DFT results

optB88-vdW//r2SCAN+rVV10 run on clean Ru(0001), reaction RuO4 → RuO3* + O* at a full inhibitor layer of methanethiol (bound by MeSH → CH3S* + ½ H2; 6.3 per nm²), less one molecule per cell,, lateral cell area: 1.57 nm² (remark: not checked against measurements; its electronic state is in doubt; the inhibitors move aside, over an unknown barrier) finished: reaction energy to the adsorbed products, relative to the separated reactants = -4.29 eV
HSE06-D3(BJ)//r2SCAN+rVV10 run on clean Si(001)-2×1 with rebonded SB steps, reaction Ge2H6(g) → Ge2H5* + H* (dissociative adsorption) at two neighbouring rebonded atoms at a step's foot (bare Si and bare Si), 4.73 nm² cell (remark: not checked against measurements; a structure isn't fully relaxed; the steps were kept buckled, though a level form with spins is lower in some methods) finished: energy of reaction, from isolated reactants to product = -2.89 eV
rev-vdW-DF2 run on MoO(N(CH3)2)* decomposition to MoO* and N(CH3)2* over Mo(110) (remark: this method puts whole depositions too far uphill) finished: reaction energy E_rxn, non-interacting separate adsorbates = 0.39 eV
optB88-vdW//r2SCAN+rVV10 run on amorphous SiO2 with 4.1 OH per nm², reaction Ru(dmbd)(CO)3 → Ru(dmbd)(CO)2* + CO (Ru(dmbd)(CO)3 = tricarbonyl(2,3-dimethylbutadiene)ruthenium) at a full inhibitor layer of (dimethylamino)trimethylsilane (bound by SiMe3(NMe2) + H* → SiC3H9* + C2H7N; 2.8 per nm²), less one molecule per cell,, 1.45 nm² cell (remark: not checked against measurements; a spectator ligand has slipped on or left its metal; one patch of a glass that a learned potential made; the slab has a lower form) finished: reaction energy to the fully separated products, referenced to the separated reactants = 1.62 eV
rev-vdW-DF2 run on splitting of Rh(acac)2 adsorbed on Rh(211) into surface-bound Rh(CH3C(O)CHC(CH2)O)(acac) and one H adatom, acac: acetylacetonate (remark: this method puts whole depositions too far uphill) finished: reaction energy E_rxn, non-interacting separate adsorbates = -0.41 eV
r2SCAN+rVV10//rev-vdW-DF2 run on the reaction cyclo[CH2CH2CH2CH2CH2CH2]* → cyclo[CH2CH2CH2CH2CH2CH]* + H* on N/Ti-terminated TiN(100) (remark: not checked against measurements) finished: reaction energy E_rxn, non-interacting separate adsorbates = 0.83 eV
optB88-vdW//rev-vdW-DF2 run on the reaction hfac* + N2H4* → Hhfac* + NH2NH* on Ir(111), Hhfac: hexafluoroacetylacetone (enol), hfac: hexafluoroacetylacetonate (remark: not checked against measurements) finished: reaction energy E_rxn, non-interacting separate adsorbates = -0.32 eV